Computed values

compound, case, theory, remark, Ga-C bond distance [Å], shortest Ga(adsorbate)–O(surface) bond length [Å], maximum bond length r_max(Ga–O_surf) [Å], vertical position with respect to the top non-H surface atom prior to adsorption [Å]
bare wurtzite ZnO(10-10) surface, "Ga atom (in C2H6Ga; bonded to 2 C, and to 2 O of the surface) of the adsorbed product of the step GaMe3 → GaMe2* + Me*, θ = 0.75 nm⁻²", r2SCAN+rVV10, the product may have lower forms, 1.97, 1.98, 2.03, 1.5